First-principles data

| Compound | Case | Functional | Remark | Result |
|---|---|---|---|---|
| CH₃CCHCCH₂ adsorbate on NiAl(100), Al-terminated | - | optB88-vdW//rev-vdW-DF2 | the same calculation in rev-vdW-DF2 missed its lab check | formation energy (against CH4(g) and H2(g)) 3.60 eV |
| a-HfO₂ (6.7 F/nm²) | intact adsorbed TiCl4, adsorbate coverage of 0.84 per nm² | r²SCAN on r²SCAN+rVV10 geometries | one small patch, and a learned potential made the glass; the surface is metastable, as it has a lower form; a bond of the surface opens | shift of the vacuum level by the adsorbate (relative to the adsorbate-free surface) 0.86 eV |
| SiH₂Cl₂* → SiH₂Cl* + Cl* over Si-terminated tetragonal WSi₂(112) in the presence of 4.0 N(CH₃)₂ per nm² | slab cell with a surface area of 1.24 nm² | harmonic transition-state theory on r²SCAN+rVV10//rev-vdW-DF2 | the same calculation in rev-vdW-DF2 missed its lab check on clean surfaces' barriers; the barrier may be too high, as the path starts above the reactants' lowest state | log10 of the forward rate constant in s⁻¹ (200 °C) 0.5; log10 of the forward rate constant in s⁻¹ (300 °C) 2.4; log10 of the forward rate constant in s⁻¹ (400 °C) 3.8; log10 of the backward rate constant in s⁻¹ (300 °C, per site at unit coverages) -3.6; log10 of the reaction probability per collision from the gas (300 °C, if the layer doesn't block it) -10.5 |
| non-crystalline GeSe | reaction Ge-Ge + HCl → Ge-Cl + H-Ge of one molecule with one Ge-Ge bond, one 2.58 Å Ge–Ge bond picked for a low transition state, attacked Ge bonded to 3 Se and 1 Ge, leaving Ge bonded to 1 Se and 2 Ge at 93° and 97° to the bond | r²SCAN+rVV10 | barely checked against measurements; a learned potential made the glass; probably about 0.2 eV too low, to judge by coupled cluster on molecules; the attacked bond doesn't fully break | transition-state energy (relative to the free gas and the empty glass) 0.84 eV; activation barrier (from the molecule's lowest state beside the bond) 0.51 eV |